First-principles data

Sr2OBr2 [Cmmm, orthorhombic]; PBEsol; atomic volume: 25.9 A^3/atom
B2Al3P2As3 [Imm2, orthorhombic]; revTPSS; hole effective mass m_h* harmonically averaged over directions: 0.285 m_e